Bi3 K3 S1 Se3 Te2 (space group Cm) | r2SCAN meta-GGA | theoretical electronic band gap: 1.42 eV
Au1 Cu1 Ni2 (space group P4/mmm) | PBEsol+DMFT | theoretical electronic band gap: 0.00 eV
ZnPdNiIn (space group F-43m) | SOGGA11 | theoretical electronic band gap: 0.00 eV
Be2 Cd3 S1 Te4 (space group R3m) | AM05 | theoretical electronic band gap: 0.63 eV
Al1 In1 N2 (space group Pmc2_1), -2.4% (010) biaxial strain | HSE06 hybrid DFT | theoretical electronic band gap: 2.59 eV; vs measured: Al0.5In0.5N (alloy, wurtzite, P63mc): optical gap 2.56 eV (film, sputtered on sapphire, degenerate n-type 10^20-10^21 cm-3, Burstein-Moss shifted)
Al4N3As (space group Pmm2) | PBEsol+D3(BJ) | theoretical electronic band gap: 0.00 eV
Ga1 Y2 Zn1 (space group Immm) | DFT-LDA | theoretical electronic band gap: 0.00 eV
In6AlAs7 (space group R3m) | HSE06 hybrid DFT | theoretical electronic band gap: 0.60 eV
Ga3AlN3P (space group R3m) | HISS | theoretical electronic band gap: 1.44 eV
S5 Se1 Sn2 V1 (space group P3m1) | rVV10+SOC | theoretical electronic band gap: 0.00 eV
CdCN2 (space group R-3m), +1.5% uniaxial strain along [1-100], other dimensions held | HSE06@PBE | theoretical electronic band gap: 3.48 eV
Ag2 K1 (space group Imma) | HISS | theoretical electronic band gap: 0.00 eV
Cd1 S2 Se1 Zn2 (space group P3m1) | evGW0@r2SCAN | theoretical electronic band gap: 2.55 eV
As1 Ga4 P1 Sb2 (space group Pmm2), +1.5% [010] uniaxial strain | DFT-LDA | theoretical electronic band gap: 0.00 eV
CdHg3ZnSe5 (space group Imm2), at 2 GPa | r2SCAN meta-GGA (remark: doubtful: the gap is so narrow that the bands may be crossed or inverted) | theoretical electronic band gap: 0.09 eV
Cd4 Cu4 S7 Se1 (space group P3m1) | DFT (PBEsol) | theoretical electronic band gap: 0.00 eV